DFT results

At the r2SCAN meta-GGA level, an O vacancy with added 2 H near the interface of Al2O3 on Si(001) (0.2 Å into the amorphous Al2O3 from interface 1, the upper (001) face of Si against Al2O3) (remark: one site in one model; not checked against measurements) shows a binding energy (positive if bound) relative to 2 separate atoms of interstitial H 6.4 Å into the amorphous Al2O3 (Fermi level at the VBM of Si) of 0.25 eV, a binding energy (positive if bound) relative to 2 separate atoms of interstitial H 6.4 Å into the amorphous Al2O3 (Fermi level at mid-gap of Si) of 1.01 eV and a binding energy (positive if bound) relative to 2 separate atoms of interstitial H 6.4 Å into the amorphous Al2O3 (Fermi level at the CBM of Si) of 1.38 eV.